First-principles data

- VAgSrTe₃ (#11), (001) surface plane, 9.4 Å thin film: PET-OMat-S (machine-learned potential) surface energy σ 0.21 J/m2
- LaNaSe₂ (#166): r²SCAN calculated smallest valence-to-conduction band gap at the same k-point 3.045 eV